Formula & System & Functional & Remark & Mean ICOHP of the intact back bonds to Au before the modification (surface Au bonded to 1 H of the added atoms) [eV] & Mean ICOHP of the intact back bonds to Au after the modification (surface Au bonded to 1 H of the added atoms) [eV] \\
\hline
initially bare Au(100), after adsorbing 23.8 H per nm² & 1.34 nm² cell & r2SCAN+rVV10 & a rebuilt layer, which a real surface needn't reach; from a provisional projection & -0.65 & -0.63 \\